Compound	Symmetry	Method	Remark	Mixing enthalpy with respect to Cmce La₂Rh₂Ga and Cmce La₂Rh₂In [meV atom⁻¹]
ordered La₂Rh₂In₀.₅Ga₀.₅	C2/m	SevenNet-l3i5 (machine-learned potential)	doubtful: the cell and its end members may not have kept one structure	-0.423